Calculated properties

We ran MACE-MPA-0 (machine-learned potential) on ScInTeS5 (P1) (remark: without LO-TO splitting) and found that its highest-frequency Γ mode without LO–TO splitting is 339 cm⁻¹.

We ran DD-RSH-CAM on AlGa4NP4 (P1) (-2.4% biaxial strain in the (001) plane) and found that its calculated bandgap energy is 2.12 eV.

When C4H7BrINTe2 (#9) (-1% uniaxial strain along [001]) is calculated with r2SCAN+SOC, the hole eff. mass (directional harmonic avg.) is 2.352 m_0.

We ran PBEsol on CoRu3W (#8) (+1% uniaxial strain along [001]) and found that its N(E) within ~0.2 eV of EF is 0.984 states/eV per atom, its E(ε) − E(0) is 1.241 meV/atom and its uniaxial stress σ (positive in tension) is 3.163 GPa.

When CoCu2Ni2 (#44) (on the lattice of RuNi2Cu2) is calculated with r2SCAN, the average nearest-neighbor distance ⟨dNN⟩ is 2.507 Å and the average Co-site bond length (12 nearest neighbors) is 2.536 Å.

We ran r2SCAN on Nb2Mo5W5 (P2/c) (+0.5% biaxial strain in the (001) plane) and found that its N(E) within ~0.4 eV of EF is 0.462 states/eV per atom, its E(ε) − E(0) is 1.309 meV/atom and its direction-averaged in-plane stress σip (positive for tension) is 2.668 GPa.

When W4C3 (R-3m) is calculated with r2SCAN, the formation energy is 0.17 eV/atom.

We ran MS-B86bl on Al4Co3Ni (#229) and found that its N(E) within ~0.2 eV of EF is 0.372 states/eV per atom, its degree of spin polarisation around EF is 51.48 % and its largest single-site spin moment (m_max) is 0.580 μ_B.

When Ga2AlP3 (Cm) (-1% biaxial strain in the (010) plane) is calculated with r2SCAN, the unit-cell edge length a is 14.18 Å, the b lattice parameter is 3.872 Å, the c-axis lattice parameter is 9.107 Å, the D_calc is 3.582 g/cm^3, the average nearest-neighbor distance ⟨dNN⟩ is 2.346 Å and the smallest first-neighbour distance of aluminum is 2.344 Å.

When A15 GeV3 (#223) (+3.6% shear strain between [110] and [001]) is calculated with LDA, the N(E) within ~0.2 eV of EF is 1.521 states/eV per atom.

We ran HSE06+D3(BJ) on Hf2S6Ti (#12) (on the lattice of Hf2TiSe6) and found that its calculated lowest direct bandgap is 1.602 eV.

We ran PBEsol on MnFe4Pt3Pd4 (Pmmm) (remark: not the ground state) and found that its average volume per atom is 13.7 Å3/atom.